## a-HfO₂ with a surface OH coverage of 6.7 per nm², reaction Hf(NMe2)4 → HfC8H24N4(H)* (in which the surface's O-H bond parts, with what it took from the surface in brackets; Hf(NMe2)4 = tetrakis(dimethylamido)hafnium) at a full inhibitor layer of 1-octanethiol (bound by OctSH + OH* → C8H17S* + H2O; 4.2 per nm²), less one molecule per cell,, in-plane cell area 1.19 nm², pressure of the gas 10 Pa
transition-state theory on r²SCAN+rVV10 results
remark: not checked against measurements; from a constrained structure, not a true saddle; one patch of a glass that a learned potential made; the top may be a constrained point on the way into the layer; with estimated vibrations
activation energy for reaction out of the adsorbed state from the Arrhenius equation at 250 °C: 0.46 eV
lg(A/s⁻¹) for the forward reaction of the adsorbed reactant, T = 250 °C: 9.9
base-10 logarithm of the unimolecular rate constant from the adsorbed state in s⁻¹ at 250 °C: 5.4
lg(k_rev/s⁻¹), T = 250 °C: 3.2
log10 of the site-normalised forward rate (s⁻¹) at 250 °C, reverse step neglected: -3.7

## bare (100) face of TiN, reaction Ru(EtCp)2 → C14H17Ru* + H* (by C-H scission, on the surface's metal atoms; Ru(EtCp)2 = bis(ethylcyclopentadienyl)ruthenium) at a full inhibitor layer of 1-octanethiol (bound by OctSH → C8H17S* + ½ H2; 5.6 per nm²), in-plane cell area 1.78 nm², pressure of the gas 10 Pa
transition-state theory on rev-vdW-DF2//r²SCAN+rVV10 results
remark: not checked against measurements; from a constrained structure, not a true saddle; its electronic state is in doubt; with estimated vibrations
activation energy for reaction out of the adsorbed state from the Arrhenius equation at 250 °C: 7.12 eV
base-10 logarithm of the unimolecular rate constant from the adsorbed state in s⁻¹ at 250 °C: -55.1

## model SiOCH: methylated a-SiO₂, 2.8 Si-CH₃ nm⁻², 1.4 OH nm⁻², reaction [C7H17NO2Si]H* + Ru(EtCp)2 → [C7H17NO2Si]Ru(EtCp)* + EtCpH (Ru(EtCp)2 = bis(ethylcyclopentadienyl)ruthenium) at a full inhibitor layer of (3-aminopropyl)triethoxysilane (bound by APTES + H* → SiC7H18NO2* + C2H6O; 0.7 per nm²), in-plane cell area 1.45 nm², pressure of the gas 10 Pa
transition-state theory on r²SCAN+rVV10 results
remark: not checked against measurements; an unconfirmed saddle; one patch of a glass that a learned potential made; the slab may have a lower form; with estimated vibrations
activation energy for reaction out of the adsorbed state from the Arrhenius equation at 250 °C: 2.09 eV
lg(A/s⁻¹) for the forward reaction of the adsorbed reactant, T = 250 °C: 13.2
base-10 logarithm of the unimolecular rate constant from the adsorbed state in s⁻¹ at 250 °C: -7.0
log10 of the reactive uptake coefficient at 250 °C: -21.4

## pristine W(110), reaction HfI4 → HfI3* + I* at a full inhibitor layer of butanethiol (bound by BuSH → C4H9S* + ½ H2; 6.1 per nm²), less one molecule per cell,, in-plane cell area 1.48 nm², pressure of the gas 10 Pa
transition-state theory on r²SCAN+rVV10 results
remark: not checked against measurements; from a constrained structure, not a true saddle; the inhibitors move aside, over an unknown barrier; the reference layer relaxed to a lower form; the top may be a constrained point on the way into the layer; with estimated vibrations
activation energy for reaction out of the adsorbed state from the Arrhenius equation at 250 °C: 1.99 eV
lg(A/s⁻¹) for the forward reaction of the adsorbed reactant, T = 250 °C: 12.5
base-10 logarithm of the unimolecular rate constant from the adsorbed state in s⁻¹ at 250 °C: -6.7
lg(k_rev/s⁻¹), T = 250 °C: -1.4
log10 of the site-normalised forward rate (s⁻¹) at 250 °C, reverse step neglected: -16.3